## RuAl (space group Pm-3m), randomly placed S atoms on Al sites, 2.8 per 100 lattice sites, or 6% of the Al sites
PBEsol results
typical nearest-neighbour S–S separation: 4.76 angstrom
typical interatomic distance from sulfur to the closest aluminum atom: 2.98 angstrom
typical interatomic distance from sulfur to the closest ruthenium atom: 2.37 angstrom
typical nearest-neighbour Al–Al separation: 2.89 angstrom
typical interatomic distance from aluminum to the closest ruthenium atom: 2.56 angstrom
typical nearest-neighbour Ru–Ru separation: 2.94 angstrom